Crystal, Case, Method, Remark, Result
bare Co(0001), "reaction [C2H5O]* + MoO2Cl2 → Cl* + [C2H5O]MoO2Cl at a full inhibitor layer of ethanol (bound by EtOH → C2H5O* + ½ H2; 5.4 per nm²), 1.47 nm² cell", optB88-vdW//r²SCAN+rVV10, not checked against measurements; the separated products may be too high, E(separated products) − E(separated reactants) -0.13 eV
bare Mo(110), "reaction MoOCl4 → MoOCl3* + Cl* at a full inhibitor layer of acetic acid (bound by AcOH → C2H3O* + O* + ½ H2; 3.9 per nm²), less one molecule per cell,, 1.54 nm² cell", optB88-vdW//r²SCAN+rVV10, not checked against measurements, "final-state energy with products adsorbed, relative to reactants at infinite separation -3.60 eV"
bare Cu(111) surface, "reaction [I]* + Hf(NMe2)4 → NMe2* + [I]Hf(NMe2)3 (Hf(NMe2)4 = tetrakis(dimethylamido)hafnium) at a full inhibitor layer of iodoethane (bound by EtI → C2H5* + I*; 2.7 per nm²), simulation cell cross-section 1.48 nm²", r²SCAN+rVV10, not checked against measurements, E(separated products) − E(separated reactants) 0.79 eV
otherwise adsorbate-free Si(001)-(2×1), "reaction SiH2Cl* → SiHCl* + H* (decomposition of an adsorbed fragment; the group's H moves to a surface Si atom that is three or more bonds from its site, and its Si atom bonds to a surface Si atom that is two bonds from its site) at the two atoms of one dimer (Si-SiH2Cl and Ge-Cl), periodic surface cell, 2.36 nm²", HSE06-D3(BJ)//r²SCAN+rVV10, not checked against measurements; a bare dimer is flat rather than buckled in some state, "reaction energy, E(products) − E(reactants) -0.52 eV; reaction energy for forming the product at the most favorable site found -0.81 eV"
H loss from SiH3N(C(CH3)(NCH3))(CH3)* to give SiH2N(C(CH3)(NCH3))(CH3)* + H* on the Ni-terminated (100) facet of δ-Ni2Si (axis order b < a < c), -, RPBE//rev-vdW-DF2, not checked against measurements, ΔE_rxn (species adsorbed separately) 0.05 eV
a-SiO2 with a surface OH coverage of 4.1 per nm², "reaction MeSO3H → O3SMe* + H* (by O-H scission, opening one of the surface's Si-O bonds; MeSO3H = methanesulfonic acid), simulation cell cross-section 1.45 nm²", r²SCAN+rVV10, not checked against measurements; one patch of a glass that a learned potential made; the slab has a lower form, "final-state energy with products adsorbed, relative to reactants at infinite separation -1.16 eV"
Ru(CO)2* → Ru(CO)* + CO* on Ru(10-15), -, optB88-vdW//rev-vdW-DF2, this method puts whole depositions too far uphill, ΔE_rxn (species adsorbed separately) -0.16 eV
reaction Ti(NH3)(Cp)* → Ti(NH2)(Cp)* + H* on N/Ti-terminated TiN(100), -, r²SCAN+rVV10//rev-vdW-DF2, this method puts whole depositions too far uphill, ΔE_rxn (species adsorbed separately) -0.96 eV
a-Si3N4 surface bearing 4.3 NH2 groups and 4.3 NH groups per nm², "reaction [C4H11O3Si]* + Mo(CO)6 → [C4H11O3Si]Mo(CO)5* + CO at a full inhibitor layer of butyltrihydroxysilane (bound by Si(nBu)(OH)3 + NH2* → SiC4H11O3* + NH3; 3.4 per nm²), less one molecule per cell,, simulation cell cross-section 1.16 nm²", ωB97M-V//r²SCAN+rVV10, not checked against measurements; its edge-sharing tetrahedra may be unusually reactive; one patch of a glass that a learned potential made; the reference layer relaxed to a lower form; the slab has a lower form, "final-state energy with products adsorbed, relative to reactants at infinite separation -0.05 eV"
amorphous HfO2 with 6.7 OH per nm², "reaction O-H* + WF6 → O-WF5* + HF, 1.19 nm² cell", HSE06-D3(BJ)//r²SCAN+rVV10, not checked against measurements; one patch of a glass that a learned potential made, "final-state energy with products adsorbed, relative to reactants at infinite separation -1.88 eV; E(separated products) − E(separated reactants) -1.20 eV; product desorption energy 0.67 eV"
SiCl3N(C(CH3)(NCH(CH3)2))(CH(CH3)2)* → iPr-amd* + SiCl3* on the Si-terminated CoSi2(111) surface, "iPr-amd: N,N'-diisopropylacetamidinate", rev-vdW-DF2, "not checked against measurements; a lower, chelated state may have been missed", ΔE_rxn (species adsorbed separately) -1.60 eV
reaction Rh(cod)* → Rh(cyclo[CH2CH2CHCHCH2CHCHCH])* + H* on Rh(111) precovered with 4.0 N per nm², "1.01 nm² cell, cod: 1,5-cyclooctadiene", r²SCAN+rVV10//rev-vdW-DF2, this method puts whole depositions too far uphill; the slab's lower magnetic state isn't used, ΔE_rxn (species adsorbed separately) 0.53 eV